Simulation summary

crystal	space group	case	method	remark	result	measured
Na2Pb(BO3)2	No. 148	-	r2SCAN meta-GGA	-	net spin moment 0.0 Bohr magnetons per atom	-
wurtzite GaN	P63mc	Os on Ga's site	the study of a defect in HSE06 (with r2SCAN's lattice and size correction)	-	donor ionisation energy E_C − E_D calculated with HSE06 0.31 eV; deepest defect level from the nearest band edge (HSE06) 0.97 eV	-
β-NiUO4	-	-	r2SCAN+U	-	crystal elongation from the Wulff construction 1.09; flatness of the crystal's equilibrium form 1.34; percentage of total facet area from the dominant form in the equilibrium morphology 39 %; weighted surface energy of the Wulff shape 0.87 J m-2; energy of formation for a particle 5 nanometres in size -2.569 eV/atom; equilibrium morphology sphericity 0.91	-
GeSi26C27	F-43m	(110) surface	r2SCAN meta-GGA	-	surface formation energy 3.2 J m-2	-
Ca2In	No. 62	-	RPBE	−1.99 eV on another face	OH adsorption energy (RPBE) -2.34 eV	-
L21 Co2ZrAl	-	-	r2SCAN meta-GGA	-	average vacancy-set energy 1.58 eV	-
La3Pd4Al7	No. 12	(10-1) slab	r2SCAN+rVV10	-	surface formation energy 1.3 J m-2	-
Gd3BiTa12O36	No. 8	-	HSE06 hybrid DFT	-	computed band gap with SOC 4.42 eV	-
β-diniobium nitride	-	(11-21) slab, terminated at a different atomic plane	r2SCAN meta-GGA	-	surface formation energy 2.4 J m-2	-
LaGeI	No. 164	-	rev-vdW-DF2	-	formation enthalpy -1.1 eV/atom	-
Hf3Sn	No. 139	(112) slab	r2SCAN+rVV10	-	electron work function 4.2 eV	-
Mg2Cd3Se5	No. 119	Mg-site Ag	the study of a defect (r2SCAN+rVV10, against HSE06's band edges, with one trapped carrier's self-interaction removed)	-	formation energy of the defect with the Fermi level at mid-gap, under growth conditions that favour it 0.62 eV	-
RbAu(SeO4)2	No. 12	-	optB86b-vdW	-	formation enthalpy -0.8 eV/atom	-
NdCu3Fe4O12	No. 204	-	r2SCAN+U	4f moments left out	maximum on-site magnetic moment 3.91 Bohr magnetons; μ_0M_s 0.00 T; energy change from FM to the most stable non-FM ordering -192 meV per magnetic atom	-
Li4Ca3Si2N6	No. 12	-	r2SCAN meta-GGA	-	shear modulus G 78 GPa; E 188 GPa	-
TmNi4As2	No. 136	(221) slab	RPBE	-	H adsorption energy (RPBE) -0.54 eV; N adsorption energy (RPBE) 0.23 eV; hydrogen adsorption energy minus nitrogen adsorption energy calculated with the RPBE functional -0.76 eV	-
Mn16GeSi15O48	No. 1	-	r2SCAN+U, from the elastic constants	-	longitudinal sound velocity v_l (polycrystalline average) 6.38 km s⁻¹; S-wave velocity V_S of the polycrystalline aggregate 3.58 km s⁻¹; Debye temperature (T_D) derived from the elastic tensor 518 K	-
Nd10In3Te3	No. 189	-	r2SCAN+rVV10	4f moments left out; the magnetic order is undecided	maximum on-site magnetic moment 0.15 Bohr magnetons; μ_0M_s 0.01 T; Fermi-level spin polarization magnitude 4 %; energy change from FM to the most stable non-FM ordering -2 meV per magnetic atom	-
MgAu5Ga	No. 123	(113) slab	r2SCAN meta-GGA	-	electron work function 4.7 eV	-
sylvanite AgAuTe4	-	(010) slab	PET-MAD	-	non-dissociative H2O adsorption energy for structures optimised and evaluated with a machine-learning interatomic potential -0.29 eV	-
Ho2Ni2Bi	No. 65	(010) slab	the study of adsorption in HSE06 (starting from r2SCAN's structures)	-	ΔE_ads(OH) at the HSE06 level -1.69 eV; adsorption energy E_ads of Cl at the HSE06 level -2.15 eV; HSE06 adsorption energy difference E_ads(Cl) − E_ads(OH) -0.461 eV	-
Ba2YBiO6	No. 12	-	r2SCAN meta-GGA	-	mass density 6.99 g cm⁻³; ΔE vs. competing phases -92 meV per atom; cohesive energy 5.41 eV/atom	-
SrIn2As2	No. 194	-	r2SCAN meta-GGA	-	formation enthalpy -0.8 eV/atom	-
Hg4CdTe5	No. 119	-	HSE06 hybrid DFT	-	computed bandgap energy 0.2 eV	Hg0.8Cd0.2Te (alloy, F-43m): band gap 0.16 eV (298 K, optical absorption)
Sc3Fe7B2	No. 166	-	r2SCAN meta-GGA	-	net spin moment 1.1 Bohr magnetons per atom	-
SmNi2Sn2	No. 11	-	r2SCAN meta-GGA	4f moments left out	net spin moment 0.0 Bohr magnetons per atom	-
CdInPSe	Pmn21	-	r2SCAN meta-GGA	-	mass density 5.15 g cm⁻³; ΔE vs. competing phases 14 meV per atom; cohesive energy 2.90 eV/atom	-
MgIn11W12O48	Amm2	-	r2SCAN+U	the magnetic order is undecided	maximum on-site magnetic moment 0.45 Bohr magnetons; μ_0M_s 0.01 T	-
Laves phase Mg2Cu3Si	-	(10-12) slab	r2SCAN meta-GGA	on (10−12), next to Cu	dissociation barrier of adsorbed H2 (r2SCAN) 0.49 eV; DFT-r2SCAN reaction barrier for H2 dissociation starting from the free molecule and clean surface 0.404 eV; transition-state energy E_TS for dissociative adsorption of H2 (r²SCAN) 0.40 eV	-
Mg2ZrIr3	No. 65	-	r2SCAN meta-GGA	-	formation enthalpy -0.7 eV/atom	-
Ba3YMg8(PO4)8	No. 147	-	r2SCAN0	the magnetic order is undecided	net spin moment 0.0 Bohr magnetons per atom	-
cristobalite-type boron arsenate	-	-	r2SCAN meta-GGA	-	shear modulus G 47 GPa; E 111 GPa	-